With DFT (r2SCAN), we obtain for Na2 Sn1 Sr1 Te4 (I4̄2m, No. 121) a softest optical mode frequency at q = 0 (negative if unstable) of 51.55 cm^-1. With PET-OMat-S (machine-learned potential), we obtain for Ag1 Al2 Hf2 Ni3 (P4̄m2, No. 115) a softest optical mode frequency at q = 0 (negative if unstable) of 35.99 cm^-1. With PET-OMat-S+D3(BJ) (machine-learned potential), we obtain for Al2 In3 P3 Sb2 (R3m, No. 160) a softest optical mode frequency at q = 0 (negative if unstable) of 28.52 cm^-1. Calculations on Ag1 Ca1 Ni2 Zn2 (P3̄m1, No. 164) with DFT (r2SCAN) yield a softest optical mode frequency at q = 0 (negative if unstable) of 91.30 cm^-1. With DFT (PBEsol), we obtain for cubic pyrochlore Ca₂Ta₂O₇ (at a pressure of 2.5 GPa) a softest optical mode frequency at q = 0 (negative if unstable) of 52.95 cm^-1, a mean clamped-ion dielectric constant of 4.934, a static refractive index n(0) averaged over directions of 2.221 and a birefringence n∥ − n⊥ relative to the optic axis of 0.000. With DFT (r2SCAN), we obtain for Co1 Sn1 (P2₁/m, No. 11) (using the AuSn cell parameters) a softest optical mode frequency at q = 0 (negative if unstable) of -179.2 cm^-1. Calculations on Au4 Cd1 Sc1 (F4̄3m, No. 216) with MACE-MPA-0 (machine-learned potential) yield a softest optical mode frequency at q = 0 (negative if unstable) of -47.38 cm^-1. Calculations on Mg2Y3Li (P4/mmm) with hybrid DFT (HSE06) yield a softest optical mode frequency at q = 0 (negative if unstable) of 74.43 cm^-1.